Computed values

trigonal InZnMoF₆ (space group P312)
functional: HSE12s
largest on-site spin moment: 2.643 μ_B

beta-Si₃N₄, Nb dopant on a Si site (Nb(Si)), 4.17% Nb
functional: r2SCAN-L
remark: doubtful: differences from other cells or methods may come from unequal k-meshes, smearings or other settings
largest on-site spin moment: 0.678 μ_B